First-principles data

crystal	symmetry	case	method	remark	result
Pb$_4$SnS$_4$Se	R3m, No. 160	-	DFT (PBEsol)	-	mean atomic volume 25.8 A^3/atom
CaPdGaGe	R3m	-	rVV10	-	mean atomic volume 21.7 A^3/atom
Ti$_2$SeS	Imma, No. 74	in the unit cell of Zr$_2$SeS	hybrid DFT (HSE06)	doubtful	mean density of states in a window of roughly ±0.2 eV centred on E$_F$ 0.589 states/eV per atom
GeTiO$_4$	C222$_1$, No. 20	in the unit cell of GeSiO$_4$	hybrid DFT (HSE06)	-	calculated E$_g$ (direct) 5.988 eV
HfSnPt$_2$Se$_8$	P2/m, No. 10	-	r2SCAN+rVV10	doubtful: it includes the strain energy of another functional's geometry	ΔE$_f$ -0.69 eV atom⁻¹
InAu2Sb	R-3m	-	hybrid DFT (HSE06)	-	minimum optical phonon frequency ω$_{min}$ at the Γ point (imaginary modes negative) 75.83 cm-1
Nb$_2$CoNi$_5$	C222, No. 21	-	DFT (PBEsol)	-	mean density of states in a window of roughly ±0.4 eV centred on E$_F$ 0.834 states/eV per atom; Hill-averaged shear modulus G$_H$ 98.75 GPa; Young's modulus (Voigt–Reuss–Hill average) 260.2 GPa; highest Γ-point phonon frequency of the simulation cell 262.8 cm-1; mixing enthalpy with respect to I4/mmm NbCo$_3$ and I4/mmm NbNi$_3$ 7.392 meV atom⁻¹; Poisson's ratio ν$_H$ in the Hill approximation 0.318
In$_2$AlNP$_2$	I-4m2, No. 119	-	PET-OMAD-S (machine-learned potential)	-	ΔE$_f$ -0.18 eV atom⁻¹
ZrMoCN	P-6, No. 174	-	DFT (PBEsol)	-	bulk modulus B 253 GPa
Pb$_4$SSe$_2$Te	R3m, No. 160	+1.5% isotropic strain within the (11-20) plane	vdW-DF-C09	-	mean atomic volume 30.1 A^3/atom
AlNbPt2	P4/mmm	-	hybrid DFT (HSE06)	-	minimum optical phonon frequency ω$_{min}$ at the Γ point (imaginary modes negative) 85.54 cm-1
C$_3$S$_2$	Cmce, No. 64	at 0.5 GPa	DFT (LDA)	doubtful: it relaxed to a cell whose proportions differ from the given one's by over 8%; without LO-TO splitting	highest optical phonon frequency at Γ 2167 cm-1
Zr$_2$Ni$_2$GaSb	I-42d, No. 122	-	DFT (PBEsol)	doubtful	conduction-band effective mass 0.60 m0
PbS2	Pa-3	-	DFT (r2SCAN)	-	mean atomic volume 27.7 A^3/atom
Zr$_6$NiGa$_2$	P-62m, No. 189	at 6 GPa	DFT (PBEsol)	without LO-TO splitting	highest optical phonon frequency at Γ 240 cm-1
HfCoNiSi3	R3m	-	PET-OMat-S (machine-learned potential)	-	minimum optical phonon frequency ω$_{min}$ at the Γ point (imaginary modes negative) 105.7 cm-1